[LC-ωPBE-D3(BJ)/SMD//B3LYP-D4] aqueous-phase Si–O bond cleavage of Si(NH₂)₂(OH)–OSiH₃ (silicon oxynitride cluster) by HF₂⁻ in the presence of NH₄⁺, 1 M pre-complexed etchant, +3 explicit H2O, associative route (remark: this method missed its lab check; the change with temperature is unreliable; probably overstates the barrier, as another protonated group would leave first): decadic logarithm of the Eyring–Polanyi rate per bond in s⁻¹ at 80 °C with the pre-formed etchant complex at 1 mol dm⁻³ = -1.0